DFT results

Crystal  Theory  Remark  Result
bulk diffusion of Ni in fcc Ag  DFT-r2SCAN  this method missed its lab check  energy of the substitutional Ni above the most stable state of Ni there 0.00 eV; energy of the pair of substitutional Ni and a vacancy on Ag sites above the most stable state of Ni there 0.82 eV; energy of the Ni interstitial or interstitialcy above the most stable state of Ni there 2.02 eV
Ni diffusion along the Σ7 (321)[-111] symmetric tilt grain boundary in bcc W  DFT-PBEsol  the same calculation in r2SCAN missed its lab check  energy of the substitutional Ni above the most stable state of Ni there 0.00 eV; energy of the Ni interstitial or interstitialcy above the most stable state of Ni there 0.35 eV